Simulation summary

With r²SCAN + spin-orbit coupling, we obtain for Rb5GaBr6 [C2/m] a valence spin splitting of 0.00 meV, a valence spin splitting coefficient α of 0.00 eV Å, a conduction spin splitting of 0.00 meV and a conduction spin splitting coefficient α of 0.00 eV Å. Calculations on CsIn2AcBr6 [R3] with r²SCAN + spin-orbit coupling yield a valence spin splitting of 23 meV, a valence spin splitting coefficient α of 0.12 eV Å and a conduction spin splitting of 70 meV. Calculations on C14H15N3O3 [P-1] with r²SCAN + spin-orbit coupling yield a valence spin splitting of 0.00 meV, a valence spin splitting coefficient α of 0.00 eV Å, a conduction spin splitting of 0.00 meV and a conduction spin splitting coefficient α of 0.00 eV Å. With r²SCAN + spin-orbit coupling, we obtain for C6H16Cl6HfN2S2 [P21/c] a valence spin splitting of 0.00 meV, a valence spin splitting coefficient α of 0.00 eV Å, a conduction spin splitting of 0.00 meV and a conduction spin splitting coefficient α of 0.00 eV Å. With r²SCAN + spin-orbit coupling, we obtain for CsAlPo2 [C2/c] a valence spin splitting of 0.00 meV, a valence spin splitting coefficient α of 0.00 eV Å, a conduction spin splitting of 0.00 meV and a conduction spin splitting coefficient α of 0.00 eV Å. With r²SCAN + spin-orbit coupling, we obtain for Fr2LiBr3 [Cmcm] a valence spin splitting of 0.00 meV, a valence spin splitting coefficient α of 0.00 eV Å, a conduction spin splitting of 0.00 meV and a conduction spin splitting coefficient α of 0.00 eV Å. With r²SCAN + spin-orbit coupling, we obtain for Ca6AsP2N [P21/c] a valence spin splitting of 0.00 meV, a valence spin splitting coefficient α of 0.00 eV Å, a conduction spin splitting of 0.00 meV and a conduction spin splitting coefficient α of 0.00 eV Å. Calculations on CdPdF6 [R-3] with r²SCAN + spin-orbit coupling yield a valence spin splitting of 0.00 meV, a valence spin splitting coefficient α of 0.00 eV Å, a conduction spin splitting of 0.00 meV and a conduction spin splitting coefficient α of 0.00 eV Å. Calculations on LiHgGaF6 [P-31c] with r²SCAN + spin-orbit coupling yield a valence spin splitting of 0.00 meV, a valence spin splitting coefficient α of 0.00 eV Å, a conduction spin splitting of 0.00 meV and a conduction spin splitting coefficient α of 0.00 eV Å. Calculations on RbK4CuO2Se [P4/mmm] with r²SCAN + spin-orbit coupling yield a valence spin splitting of 0.00 meV, a valence spin splitting coefficient α of 0.00 eV Å, a conduction spin splitting of 0.00 meV and a conduction spin splitting coefficient α of 0.00 eV Å. Calculations on CaGa4S7 [Pmn21] with r²SCAN + spin-orbit coupling yield a valence spin splitting of 1 meV and a conduction spin splitting of 0.00 meV. With r²SCAN + spin-orbit coupling, we obtain for glaserite-type K3NaCr2O8 a valence spin splitting of 0.00 meV, a valence spin splitting coefficient α of 0.00 eV Å, a conduction spin splitting of 0.00 meV and a conduction spin splitting coefficient α of 0.00 eV Å. Calculations on TiPN3 [C2/c] with r²SCAN + spin-orbit coupling yield a valence spin splitting of 0.00 meV, a valence spin splitting coefficient α of 0.00 eV Å, a conduction spin splitting of 0.00 meV and a conduction spin splitting coefficient α of 0.00 eV Å. With r²SCAN + spin-orbit coupling, we obtain for K2Na3P3O10 [C2/c] a valence spin splitting of 0.00 meV, a valence spin splitting coefficient α of 0.00 eV Å, a conduction spin splitting of 0.00 meV and a conduction spin splitting coefficient α of 0.00 eV Å. With r²SCAN + spin-orbit coupling, we obtain for KPbYBr6 [P-31c] a valence spin splitting of 0.00 meV, a valence spin splitting coefficient α of 0.00 eV Å, a conduction spin splitting of 0.00 meV and a conduction spin splitting coefficient α of 0.00 eV Å. Calculations on Na2O2 [P-62m] with r²SCAN + spin-orbit coupling yield a valence spin splitting of 0.00 meV and a conduction spin splitting of 0.00 meV.